DFT results

With LAK on r2SCAN geometries, we obtain for an In atom (neighbours O at 2.14, 2.15, 2.16, 2.17, 2.23 and 2.35 Å; nearest metal In at 2.96 Å; 5.13 Å from the defect) at an O vacancy (charge +1; the missing O was bonded to 1 In, 1 Ga and 2 Zn; nearest metals Ga at 1.9 Å, Zn at 2.2 Å, Zn at 2.3 Å, In at 2.5 Å and Zn at 3.3 Å) in amorphous InGaZnO<sub>4</sub> (a-InGaZnO<sub>4</sub>) (remark: a learned potential made the glass; it may ionize in a larger cell; this form is never the stable one in HSE06) a s-orbital spin population in the atom's PAW sphere of 0.005 electrons, a p-projected spin density integrated over the atomic PAW sphere of 0.002 electrons and a n<sub>d</sub>↑ − n<sub>d</sub>↓ in the atom's PAW sphere of 0.001 electrons. Calculations on the reaction O-H* + MoCl5 → O-MoCl4* + HCl on (101) face of α-cristobalite (SiO<sub>2</sub>) bearing 4.9 single silanol groups per square nanometer (slab cell with a surface area of 1.63 nm²) with HSE06-D3(BJ)//r2SCAN+rVV10 (remark: r2SCAN+rVV10 missed its lab check on barriers; a higher saddle may lie on the way; includes a surface proton's move) yield an energy barrier with respect to the adsorbed state of 0.08 eV.